r2SCAN+rVV10 gives C19H14O2S3 (P-1) a mean Bader charge (C) of 0.04 e, a mean Bader charge (H) of 0.07 e, a mean Bader charge (O) of -1.15 e and a mean Bader charge (S) of 0.21 e. r2SCAN+rVV10 gives SnNi5Te2 (I4/mmm, No. 139) a mean Bader charge (Ni) of -0.09 e, a mean Bader charge (Sn) of 0.55 e and a mean Bader charge (Te) of -0.04 e. r2SCAN gives Ga4LaBa (Immm, No. 71) a mean Bader charge (Ba) of 1.20 e, a mean Bader charge (La) of 1.49 e and a mean Bader charge (Ga) of -0.67 e. r2SCAN+U+rVV10 gives Cr3SCl7 (P3m1) a mean Bader charge (Cr) of 1.59 e, a mean Bader charge (S) of -0.74 e and a mean Bader charge (Cl) of -0.57 e.